Computed values

LDA predicts that the (100) surface of Sc4Bi2O (space group I4/mmm) (6.4 Å film) has an average DOS within approximately ±0.2 eV of the Fermi level of 1.270 states/eV per atom.